Crystal  Case  Method  Remark  E(pre-reaction complex) − E(empty glass) − E(free molecule) [eV]
amorphous Hf2Si2O5N2  reaction Hf-N + H2O → Hf-OH + H-N of one molecule with one Hf-N bond, at one 2.08 Å bond picked as typical, with the attacked Hf bonded to 5 O and 2 N, and the leaving N to 1 Si and 2 Hf at angles of 106° and 122° to the bond  PBE0-D3(BJ) on r2SCAN+rVV10 geometries  not checked against measurements; a learned potential made the glass; other bonds change too; the search is unsure in glasses with a metal  -0.81
amorphous SiN:H network in which H makes up 20% of the atoms (Si44N62H26 cell)  reaction Si-H + H2 → Si-H + H2 of one molecule with one Si-H bond, at one 1.48 Å bond picked as typical, with the attacked Si bonded to 1 H and 3 N, and the leaving H to 1 Si  r2SCAN on r2SCAN+rVV10 geometries  not checked against measurements; the glass is a bond-switching model  0.06
amorphous HfSiO4  reaction Hf-O + H2 → Hf-H + H-O of one molecule with one Hf-O bond, at one 1.94 Å bond picked for a low transition state and for a low product, with the attacked Hf bonded to 7 O, and the leaving O to 2 Hf at an angle of 122° to the bond  PBE0-D3(BJ) on r2SCAN+rVV10 geometries  not checked against measurements; a learned potential made the glass; other bonds change too; the search is unsure in glasses with a metal  0.34
hydrogenated amorphous silicon carbonitride (SiCN:H) with 39% H (modelled as Si36N22C28H54)  reaction Si-CH3 + H2 → Si-H + CH4 of one molecule with one Si-CH3 bond, at one 1.87 Å bond picked as typical, with the attacked Si bonded to 2 N and 2 C, and the leaving C to 3 H and 1 Si at angles of 107°, 111° and 115° to the bond  rev-vdW-DF2 on r2SCAN+rVV10 geometries  not checked against measurements; the glass is a bond-switching model  -0.08
vitreous ZrSiO4  reaction Zr-O + H2O → Zr-OH + H-O of one molecule with one Zr-O bond, at one 2.09 Å bond picked for a low transition state, with the attacked Zr bonded to 5 O, and the leaving O to 3 Zr at angles of 98° and 149° to the bond  rev-vdW-DF2 on r2SCAN+rVV10 geometries  not checked against measurements; a learned potential made the glass; other bonds change too; the search is unsure in glasses with a metal  -1.15
amorphous SiBCN with 8% H (modelled as Si28B24N54C8H10)  reaction B-N + H2 → B-H + H-N of one molecule with one B-N bond, at one 1.55 Å bond picked for a low transition state, with the attacked B bonded to 3 N, and the leaving N to 2 B and 1 Si at angles of 105° and 118° to the bond  PBE0-D3(BJ) on r2SCAN+rVV10 geometries  not checked against measurements; the glass is a bond-switching model; this glass's gap and easiest reactions may be those of defects  -0.19
a-C:H (36 at.% H, C96H54)  reaction C=C + H2O → C(OH)-CH of one molecule with one C=C bond, at one 1.34 Å bond picked as typical, with the attacked C bonded to 1 H and 2 C, and the double bond's other C to 3 C at angles of 117° and 126° to the bond  r2SCAN on r2SCAN+rVV10 geometries  not checked against measurements; the glass is a bond-switching model  0.49
P-doped silica glass (PSG, atomic P/Si = 1/8, Si32P4O74 supercell)  reaction Si-O + H2O → Si-OH + H-O of one molecule with one Si-O bond, at one 1.6 Å bond picked as typical, with the attacked Si bonded to 4 O, and the leaving O to 2 Si at an angle of 161° to the bond  PBE0-D3(BJ) on r2SCAN+rVV10 geometries  not checked against measurements; the glass is a bond-switching model  -0.35
vitreous Ta2O5  reaction Ta-O + H2O → Ta-OH + H-O of one molecule with one Ta-O bond, at one 2.06 Å bond picked for a low transition state, with the attacked Ta bonded to 5 O, and the leaving O to 2 Ta at an angle of 139° to the bond  PBE0-D3(BJ) on r2SCAN+rVV10 geometries  not checked against measurements; a learned potential made the glass; other bonds change too; the search is unsure in glasses with a metal  -0.66
Si42C10O64 model of amorphous silicon oxycarbide containing 9 at.% carbon and no hydrogen  reaction Si-O + NH3 → Si-NH2 + H-O of one molecule with one Si-O bond, at one 1.66 Å bond picked as typical, with the attacked Si bonded to 3 O and 1 C, and the leaving O to 2 Si at an angle of 129° to the bond  r2SCAN+rVV10  not checked against measurements; the glass is a bond-switching model; other bonds change too  -0.67
hydrogenated a-SiC containing 42 atom % H (Si40C44H60 supercell)  reaction Si-Si + H2 → Si-H + H-Si of one molecule with one Si-Si bond, at one 2.49 Å bond picked for a low product, with the attacked Si bonded to 3 C and 1 Si, and the leaving Si to 1 H, 2 C and 1 Si at angles of 96°, 107° and 119° to the bond  rev-vdW-DF2 on r2SCAN+rVV10 geometries  not checked against measurements; the glass is a bond-switching model  1.21
amorphous Si44O66 cell representing SiOₓ at x = 1.5  reaction Si-Si + HF → Si-F + H-Si of one molecule with one Si-Si bond, at one 2.37 Å bond picked for a low product, with the attacked Si bonded to 3 O and 1 Si, and the leaving Si to 2 O and 2 Si at angles of 99°, 109° and 117° to the bond  r2SCAN+rVV10  not checked against measurements; the glass is a bond-switching model  -0.34
BPSG with an atomic ratio B:P:Si = 3:2:14 (modeled as Si28B6P4O75)  reaction P-O + H2 → P-H + H-O of one molecule with one P-O bond, at one 1.56 Å bond picked for a low transition state, with the attacked P bonded to 4 O, and the leaving O to 1 P and 1 Si at an angle of 152° to the bond  r2SCAN+rVV10  not checked against measurements; the glass is a bond-switching model  0.29
porous organosilicate glass (SiCOH) with a CH3:Si ratio of 2:3 (Si27C18O45H54 model)  reaction Si-O + NH3 → Si-NH2 + H-O of one molecule with one Si-O bond, at one 1.62 Å bond picked as typical, with the attacked Si bonded to 3 O and 1 C, and the leaving O to 2 Si at an angle of 152° to the bond  r2SCAN+rVV10  not checked against measurements; the glass is a bond-switching model  -0.38
amorphous GeO2  reaction Ge-O + HF → Ge-F + H-O of one molecule with one Ge-O bond, at one 1.76 Å bond picked as typical, with the attacked Ge bonded to O at 1.74, O at 1.76, O at 1.76 and O at 1.77 Å, and the leaving O to 2 Ge at an angle of 126° to the bond  r2SCAN+rVV10  not checked against measurements; a learned potential made the glass  -0.50
vitreous AlN  reaction Al-N + H2 → Al-H + H-N of one molecule with one Al-N bond, at one 1.9 Å bond picked as typical, with the attacked Al bonded to 4 N, and the leaving N to 4 Al at angles of 112°, 116° and 121° to the bond  rev-vdW-DF2 on r2SCAN+rVV10 geometries  not checked against measurements; a learned potential made the glass; the search is unsure in glasses with a metal  1.20
Si32C16O48H32 model of organosilicate glass (SiCOH) in which one bridge in four is CH2  reaction Si-C + H2O → Si-OH + H-C of one molecule with one Si-C bond, at one 1.87 Å bond picked for a low product, with the attacked Si bonded to 2 O and 2 C, and the leaving C to 2 H and 2 Si at angles of 107°, 111° and 116° to the bond  PBE0-D3(BJ) on r2SCAN+rVV10 geometries  not checked against measurements; the glass is a bond-switching model  -0.48
amorphous Zr2Al2O7  reaction Al-O + NH3 → Al-NH2 + H-O of one molecule with one Al-O bond, at one 1.85 Å bond picked as typical, with the attacked Al bonded to 6 O, and the leaving O to 2 Al and 1 Zr at angles of 111° and 114° to the bond  PBE0-D3(BJ) on r2SCAN+rVV10 geometries  not checked against measurements; a learned potential made the glass; other bonds change too; the search is unsure in glasses with a metal  2.15
vitreous Si2N2O  reaction Si-O + H2 → Si-H + H-O of one molecule with one Si-O bond, at one 1.6 Å bond picked as typical, with the attacked Si bonded to 3 O and 1 N, and the leaving O to 2 Si at an angle of 145° to the bond  r2SCAN+rVV10  not checked against measurements; a learned potential made the glass  -0.07
fluorosilicate glass (SiOF) with 7% F (modelled as Si36F8O68)  reaction Si-F + HCl → Si-Cl + HF of one molecule with one Si-F bond, at one 1.58 Å bond picked for a low product, with the attacked Si bonded to 1 F and 3 O, and the leaving F to 1 Si  r2SCAN+rVV10  not checked against measurements; the glass is a bond-switching model  -0.39
amorphous Si52N56H16 (a model of Si-rich SiN:H at 13 at.% H concentration)  reaction Si-N + NH3 → Si-NH2 + H-N of one molecule with one Si-N bond, at one 1.83 Å bond picked for a low product, with the attacked Si bonded to 3 N and 1 Si, and the leaving N to 3 Si at angles of 114° and 125° to the bond  r2SCAN on r2SCAN+rVV10 geometries  not checked against measurements; the glass is a bond-switching model  -0.27
a-Si:H with 10 at.% H (H12Si108 model)  reaction Si-H + H2O → Si-OH + H2 of one molecule with one Si-H bond, at one 1.49 Å bond picked as typical, with the attacked Si bonded to H at 1.49, H at 1.49, Si at 2.30 and Si at 2.30 Å, and the leaving H to 1 Si  PBE0-D3(BJ) on r2SCAN+rVV10 geometries  not checked against measurements; a learned potential made the glass; some cells of the glass have a lower form  0.39
low-density a-SiO2  reaction Si-O + HF → Si-F + H-O of one molecule with one Si-O bond, at one 1.61 Å bond picked as typical, with the attacked Si bonded to 4 O, and the leaving O to 2 Si at an angle of 146° to the bond  rev-vdW-DF2 on r2SCAN+rVV10 geometries  not checked against measurements; the glass is a bond-switching model  -0.32
boron-doped amorphous silica (4 B per 15 Si, Si30B8O72 supercell)  reaction B-O + HF → B-F + H-O of one molecule with one B-O bond, at one 1.37 Å bond picked for a low transition state, with the attacked B bonded to 3 O, and the leaving O to 1 B and 1 Si at an angle of 124° to the bond  PBE0-D3(BJ) on r2SCAN+rVV10 geometries  not checked against measurements; the glass is a bond-switching model  -0.45